{"formula": "amorphous oxide with a metal composition of In:Ga:Zn = 2:1:3", "case": "Zn atom (bonded to 4 O; 3.23 Å from the defect) at interstitial H (charge -1; as a hydroxyl; nearest metals Ga at 2.3 Å, In at 2.7 Å, Zn at 2.7 Å, In at 2.9 Å and In at 3.0 Å)", "xc": "DFT-r2SCAN", "remark": "not checked against measurements; a learned potential made the glass; the structure isn't a minimum in HSE06; it may ionize in a larger cell; metals trap two of the electrons, and in HSE06 such forms are almost never as stable as charge +1; without the cell's charged background, about 0.2 eV higher per unit of positive charge; with the core hole its sign may differ", "Zn 1s binding energy shift without final-state effects, relative to the Zn average in the defect-free film [eV]": 0.13, "Zn 1s binding energy shift without final-state effects, relative to the same atom in the absence of the defect [eV]": -0.41}
{"formula": "isolated H atom adsorbed on bare α-SiO2(0001) terminated by Si–O–Si siloxane bridges", "xc": "r2SCAN+rVV10", "distance to the closest O atom at the transition state for the easiest surface hop [Å]": 2.98, "hTS of the easiest hop (zero at the clean surface's outermost atom) [Å]": 2.66, "Bader charge in the transition state (TS) of the easiest hop [e]": 0.01, "absolute Hirshfeld spin moment of the adatom at the saddle point of the easiest hop [μ_B]": 0.94}
{"formula": "amorphous In-Ga oxide (In:Ga = 2:1)", "case": "O atom (bonded to 3 In and 1 Ga; 2.81 Å from the defect) at an O vacancy holding one H (charge +1; as H on metal; the missing O was bonded to 2 In and 1 Ga; nearest metals Ga at 1.9 Å, In at 2.3 Å, In at 2.6 Å, In at 3.2 Å and In at 3.4 Å)", "xc": "LAK on r2SCAN geometries", "remark": "such values missed their lab check; a learned potential made the glass", "NQCC C_Q for ¹⁷O [MHz]": 1.56}
{"formula": "HfO2", "sg": "Pca21", "case": "Al on Hf's site next to Si on Hf's site, charge 0, spin 1/2, about C1 symmetry, nucleus: Si with 4 O at 1.64 to 1.67 Å, part of the defect, 2.82 Å from the atom with the most spin", "xc": "DFT-HSE06", "remark": "a lower, rearranged state exists; the electron may be partly the host's own", "site spin magnetisation (Voronoi-cell integration) [electrons]": -0.004, "PAW-sphere p spin population of the atom [electrons]": -0.001, "atomic d spin population ρd (PAW sphere) [electrons]": -0.001}
{"formula": "amorphous oxide with a metal composition of In:Ga:Zn = 1:2:1", "case": "O atom (neighbours Ga at 1.94 Å (which has 5 O), Ga at 1.98 Å (5 O), Zn at 1.99 Å (4 O), Zn at 2.48 Å (4 O); 2.53 Å from the defect) at an O vacancy (charge 0; the missing O was bonded to 1 In and 2 Zn; nearest metals Zn at 1.6 Å, In at 1.6 Å, Zn at 1.9 Å, Ga at 3.4 Å and Ga at 3.6 Å)", "xc": "DFT-r2SCAN", "remark": "such values missed their lab check; a learned potential made the glass", "NQCC C_Q for ¹⁷O [MHz]": 5.42, "quadrupolar asymmetry parameter ηQ": 0.41}
{"formula": "Co grown on Co(0001) by thermal ALD from cobaltocene and (CH3)2NNH2", "case": "doses: 10 Pa for 2 s then 100 Pa for 10 s, with 5 s purges", "xc": "a mean-field microkinetic model on r2SCAN+rVV10//rev-vdW-DF2 (worse than guessing on published processes)", "remark": "this model missed its lab check; the model has no sink for the precursor's carbon, so any that stays limits growth; saturation is unsure, as dense layers rebuild the surface; no growth of Co, with solid C favoured; that may be false, as this functional puts deposition too far uphill", "net growth per cycle of cobalt at a deposition temperature of 100 °C [atoms/nm²]": 0.00, "net growth per cycle of cobalt at a deposition temperature of 200 °C [atoms/nm²]": 0.00, "net growth per cycle of cobalt at a deposition temperature of 300 °C [atoms/nm²]": 0.00, "net growth per cycle of cobalt at a deposition temperature of 400 °C [atoms/nm²]": 0.00}
{"formula": "aqueous cleavage of the Si-Si bond of Si(OSiH3)2(SiH3)-SiH3 (a cluster model of silicon under its native oxide) by F⁻", "case": "3 further explicit waters, etchant at 1 mol/L, associative path", "xc": "PBE0-D3(BJ)/SMD//B3LYP-D4", "remark": "this method missed its lab check; no saddle was found, so a constrained structure stands in for it; in ωB97M-V/SMD it lies below a neighboring minimum, so is no barrier from that side", "ΔG‡(TS1) vs. separated reactants (Si–F formation, 25 °C) [kJ/mol]": 31.2}
{"formula": "amorphous oxide with a metal composition of In:Ga:Zn = 3:1:1", "case": "O atom (bonded to 2 In and 1 Zn at 1.91 to 2.12 Å), defect-free, quenched sample 6", "xc": "DFT-r2SCAN", "remark": "such values missed their lab check; a learned potential made the glass", "NQCC C_Q for ¹⁷O [MHz]": 4.28, "quadrupolar asymmetry parameter ηQ": 0.47}
{"formula": "wurtzite ZnO containing 8.33 at.% cobalt relative to total cations", "case": "stress-free, one quasi-random Zn44Co4O48 cell", "xc": "r2SCAN+rVV10", "crystallographic density [g cm⁻³]": 5.734}
{"formula": "O-site-doped In2O3 (Ia-3) with [F]/([F] + [O]) = 1.04% (4.8×10²⁰ cm⁻³)", "case": "periodic array of neutral dopants, at the undoped r2SCAN lattice", "xc": "DFT-r2SCAN", "remark": "not checked against measurements", "SOC-induced change in EF − E_CBM (undoped host, rigid-band approximation, same electron concentration) [eV]": -0.001}
{"formula": "a-Ga2O3", "case": "H atom (of a hydroxyl; nearest O at 0.970 and 2.10 Å; its O has Ga at 1.98 Å (which has 5 O), Ga at 2.01 Å (5 O)) at interstitial H (charge -1; as a hydroxyl; nearest metals Ga at 2.4 Å, Ga at 2.5 Å, Ga at 2.8 Å, Ga at 3.0 Å and Ga at 3.0 Å)", "xc": "HSE06 on r2SCAN geometries", "remark": "such values missed their lab check, which had only other elements; a learned potential made the glass; metals trap two of the electrons; includes a lasting rearrangement of the glass", "²H quadrupolar coupling constant (C_Q) [MHz]": 0.281, "quadrupolar asymmetry parameter ηQ": 0.07}
{"formula": "freestanding (010)-oriented Hf0.5Zr0.5O2 thin film 6 cation layers thick, cut from the ferroelectric orthorhombic Pca2_1 phase", "case": "polar axis c, Hf and Zr in alternate planes, with 4 H2O taken up on each face per 27 Å² cell", "xc": "r2SCAN+rVV10", "remark": "not checked against measurements; the bare film is only metastable; some molecules are loosely bound and turn easily; sensitive to the arrangement of H", "change in ionization potential relative to the bare film (from the bulk VBM, averaged over both surfaces) [eV]": 0.10}
{"formula": "C_i near the Al2O3/4H-SiC(0001) interface", "case": "4.0 Å into the amorphous Al2O3 from interface 2, the C face, (000-1), of 4H-SiC against Al2O3, bonded to 1 Al + 2 O at charge +2, bonded to 5 Al at charge -4", "xc": "DFT-r2SCAN", "remark": "one site in one model; includes a wider rearrangement of the stack; not converged with the cell's size; the same calculation in HSE06 missed its lab check", "thermodynamic transition level ε(+2/0) relative to the 4H-SiC valence band maximum [eV]": 0.35}
{"formula": "fragmentation of surface-bound SiH3CH3 into CH3 and SiH3 adsorbates on Si-terminated NbSi2(10-12) after preadsorption of 16.3 × 10¹⁴ F atoms/cm²", "case": "1.53 nm² cell", "xc": "harmonic transition-state theory on RPBE//rev-vdW-DF2", "remark": "the surface itself rearranges; it may split as it lands; the layer has a lower arrangement that the search missed; the layer rearranges into a higher form than its reference, and a lower one may exist; may include a further rebuilding of the surface; a lower path, on which other bonds change too, may exist; the reactant is unbound in this method, so this means little", "log10 of the forward rate constant in s⁻¹ at 200 °C": -42.3, "log10 of the forward rate constant in s⁻¹ at 300 °C": -33.0, "log10 of the forward rate constant in s⁻¹ at 400 °C": -26.4}
{"formula": "α-Al2O3", "sg": "R-3c", "case": "interstitial Ag, charge +2, spin 1/2, about Ci symmetry, nucleus: Al with 6 O at 1.79 to 2.10 Å, 2.3 Å from the atom with the most spin, mean of 2 alike", "xc": "DD-PBE0 on HSE06 geometries", "²⁷Al quadrupolar coupling constant [MHz]": -0.92, "site spin magnetisation (Voronoi-cell integration) [electrons]": -0.007}
{"formula": "otherwise H-covered Ge(001)-2×1", "case": "reaction SiH2Cl2(g) → SiHCl2* + H* (dissociative adsorption; SiHCl2 goes to the Sn atom and H to the Ge atom) at the two atoms of one dimer (bare Ge and bare Sn), 2.56 nm² cell", "xc": "HSE06-D3(BJ)//r2SCAN+rVV10", "remark": "not checked against measurements", "ΔE_ads before reaction (negative if bound) [eV]": -0.61, "reaction energy relative to the separated reactants, product at the best site found [eV]": -1.69}
{"formula": "pristine Ta(110)", "case": "surface Ta atom (bonded to H and 10 Ta; level with the adsorbate-free surface's top heavy atom; one of 2 alike) beside reacted HBr (split into Br (on Ta) and H (on Ta)), coverage 0.81 per nm²", "xc": "PBEsol ΔSCF on r2SCAN+rVV10 geometries", "remark": "other products may be lower", "Ta 4f7/2 BE (vs. EF, one-point calibration to experiment) [eV]": 21.90, "Ta 4f7/2 BE shift from the substrate signal [eV]": 0.34}
{"formula": "amorphous oxide with a metal composition of In:Ga:Zn = 1:4:1", "case": "Zn atom (bonded to 5 O; 3.93 Å from the defect) at interstitial H (charge +1; as a hydroxyl; nearest metals Zn at 2.5 Å, Ga at 2.5 Å, Ga at 2.6 Å, Zn at 2.6 Å and Ga at 2.7 Å)", "xc": "HSE06 on r2SCAN geometries", "remark": "such values missed their lab check; a learned potential made the glass", "⁶⁷Zn quadrupolar coupling constant C_Q [MHz]": -29.0}
{"formula": "interstitial La in amorphous Ni50Zr50", "case": "relaxed from the largest voids, mean over sites", "xc": "DFT-r2SCAN", "remark": "this method missed its lab check; a learned potential made the glass; some hops end in hardly any well; other atoms move most in some hops; single hops understate the barrier to diffusion", "min Em (single hop) [eV]": 1.42}
{"formula": "Zn atom at the coherent Ir/Ru interface with Ir(111) ∥ Ru(0001)", "case": "one solute atom per 0.77 nm², matched at 1:1 surface cells, rotated by 0°, Ru strained by 0.5% and 0.5%", "xc": "DFT-r2SCAN", "remark": "this method missed its lab check; an idealized interface, with no sites tried inside the Ru; the conductor would break within itself first", "Rice-Wang embrittlement energy per solute atom, signed negative for embrittlers and positive for cohesion enhancers, solute ending up on the Ir fracture surface [eV]": -0.62, "segregation-induced change in ideal work of fracture per unit area, solute ending up on the Ir fracture surface [J m-2]": -0.13}
{"formula": "the reaction CH3C(O)CHC(CH2)O* → CH2C(O)CHC(CH2)O* + H* on Sc/Si-terminated ScSi(010) (axes c < a < b)", "xc": "harmonic transition-state theory on rev-vdW-DF2", "remark": "this method missed its lab check on barriers", "log10 of the forward rate constant in s⁻¹ at 200 °C": 5.9, "log10 of the forward rate constant in s⁻¹ at 300 °C": 7.0, "log10 of the forward rate constant in s⁻¹ at 400 °C": 7.8, "base-10 logarithm of the per-site reverse rate constant in s⁻¹ at 300 °C and unit coverages": 5.6}
{"formula": "Al_n (n = 3) on bare rutile-phase TiO2(110)", "case": "lowest form found, unreacted with the surface", "xc": "DFT-PBEsol", "remark": "the same calculation in r2SCAN+rVV10 missed its lab check; an atom lies within the surface; the lowest form lies wholly beneath the top layer; the intact adatom is only metastable; the program warned about an electronic state; depends on the slab's thickness", "energy released per atom when isolated adatoms aggregate into the cluster (positive if exothermic) [eV]": -0.44, "reaction energy for cluster(N) → cluster(N−1) + isolated adatom, all adsorbed [eV]": -1.00}
{"formula": "diamond cubic Si", "case": "Na at an interstitial site adjacent to a substitutional Zn atom, charge 0, spin 1/2, about Cs symmetry, nucleus: Si with 4 Si at 2.33 to 2.35 Å, 3.86 Å from the atom with the most spin", "xc": "DFT-HSE06", "remark": "probably depends on the cell's size; the isotropic part lacks core polarization", "A_iso(²⁹Si) [MHz]": -6.49, "²⁹Si anisotropic hyperfine parameter b (with A∥ = a + 2b) [MHz]": -4.18}
{"formula": "reaction Al(CH3CH(CH2)CH3)2Cl* → Al(CH3CH(CH2)CH3)Cl* + CH3CH(CH2)CH3* on Al-terminated D023-ZrAl3(110)", "xc": "optB88-vdW//rev-vdW-DF2", "remark": "this method puts whole depositions too far uphill", "ΔrE for separately adsorbed species [eV]": -0.23}
{"formula": "the reactant complex of the gas-phase ligand exchange TiH2F2 + AlH3 → TiH3F + AlH2F", "case": "singlet", "xc": "ωB97X-D3(BJ)", "entropy with respect to the infinitely separated reactants (298 K, 1 bar) [J/(mol K)]": -141.5, "Ti···Al separation in the additional bonding contact between the reactants [Å]": 2.74, "Mayer bond order for the additional inter-reactant Ti-Al bond": 0.45, "H···Al separation in the additional bonding contact between the reactants [Å]": 1.72, "Mayer bond order for the additional inter-reactant H-Al bond": 0.47, "total Hirshfeld charge of the reactant 1 fragment [e]": -0.04}
{"formula": "5-atom iron cluster on the bare (0001) face of β-Si3N4", "case": "unreacted with the surface", "xc": "rev-vdW-DF2", "remark": "the same calculation in r2SCAN+rVV10 missed its lab check; an atom lies within the surface; the surface is metastable, as it has a lower form", "energy difference between heaped or upright and flat-lying structures (former minus latter) [eV]": 0.06}
{"formula": "an O vacancy with added N near the interface of amorphous SiO2 on amorphous InGaZnO4", "case": "2.2 Å into the amorphous InGaZnO4 from interface 2", "xc": "DFT-HSE06", "remark": "one site in one model; the defect moves or rebonds away from this site", "net spin moment, q = +3 [μ_B]": 2, "shortest bond length of the N atom, to O, charge state +3 [Å]": 1.222, "q_IAO(N), charge state +3 [e]": -0.14, "highest Hirshfeld atomic spin density, on N, q = +3 [μ_B]": 1.01}
{"formula": "N_O defect near the interface of SiO2 with the polar faces of GaN", "case": "1.3 Å into the amorphous SiO2 from interface 1, the Ga face, (0001), of GaN against SiO2, at a site bonded to 1 Ga + 1 Si, Fermi level at the VBM of GaN, against N2 molecules and O2 molecules", "xc": "DFT-r2SCAN", "remark": "one site in one model; includes a wider rearrangement of the stack; not converged with the cell's size; not checked against measurements", "ΔHf (q = +3) [eV]": 3.57}
{"formula": "the gas-phase abstraction Hf(N(CH3)2)3Cp + H → Hf(CH3NCH2)(N(CH3)2)2Cp + H2", "xc": "ωB97M-V//ωB97X-D3(BJ)", "Eckart tunneling coefficient of the highest-lying transition state at 100 °C": 1.5, "Eckart tunneling coefficient of the highest-lying transition state at 200 °C": 1.3, "Eckart tunneling coefficient of the highest-lying transition state at 300 °C": 1.2, "Eckart tunneling coefficient of the highest-lying transition state at 400 °C": 1.1}
{"formula": "gas-phase ion-pair formation e⁻ + CuCl(NMe3) → Cu(NMe3)⁺ + Cl⁻ + e⁻", "xc": "CCSD(T)//ωB97X-D3(BJ)", "remark": "not checked against measurements", "reaction threshold energy from thermochemistry at 0 K [eV]": 7.07}
{"formula": "bilayer of GaSe-type Ga2SeTe (Te-Ga-Ga-Se from the bottom) on ZrSe2 in AbC BaaB stacking", "case": "sites lettered from the bottom, anions in capitals, strained to a common lattice", "xc": "r2SCAN+rVV10", "remark": "not checked against measurements; rough, as the gap is nearly or fully closed", "energy relative to AbC AccA stacking [meV per unit cell]": 20.49, "interlayer gap Δz between the interfacial atomic planes [Å]": 3.430, "ΔV (top vacuum − bottom vacuum) [mV]": -287.4, "interlayer C-mode frequency (rigid-layer approximation) [cm^-1]": 9.9, "LB mode frequency (rigid-layer approximation) [cm^-1]": 25.7, "electron transfer from the bottom layer to the top layer [×10¹² cm⁻²]": -1.84}
{"formula": "P-4m2 InAlP2 doped with 1.4×10²¹ cm⁻³ Be (12.5% of the Al sites)", "case": "ordered alloy, periodic array of neutral dopants, at the undoped r2SCAN lattice, no spin-orbit coupling", "xc": "LAK on r2SCAN geometries", "remark": "not checked against measurements", "energy of the conduction valley at 0.21 of the way from Γ to Z relative to the band edge in the undoped host [eV]": 0.137, "doping-induced change in the separation from the CB minimum of the conduction valley at 0.21 along Γ→Z [eV]": -0.018, "energy of the R conduction valley above the CBM, undoped host [eV]": 0.324, "doping-induced change in the separation of the R conduction valley from the CB minimum [eV]": -0.069}